DFT results

At the vdW-DF3-opt1 level, Mg3BN3 [P4/mmm, #123] ([001] axis strained uniaxially by -1%) (remark: doubtful: the gap is so narrow that the bands may be crossed or inverted) shows a calculated E_g of 0.1 eV.